compound; case; functional; remark; infrared intensity (per cell, field normal to the surface) [km/mol]
a-SiO2 surface at a coverage of 4.1 OH/nm²; "band of the Si-O stretch of O bonded to Ru and Si (the lower in wavenumber of 2 such; one mode per cell) at the reacting site after the step O-H* + O-Ru(EtCp)* → (O)2Ru* + EtCpH (earlier: Ru(EtCp)(dmpd) binds at O-H and loses dmpd as Hdmpd; dmpd = 2,4-dimethylpentadienyl), slab model with a cell area of 1.5 nm²"; rev-vdW-DF2; "not checked against measurements; one small patch, and a learned potential made the glass; the product may have lower forms"; 17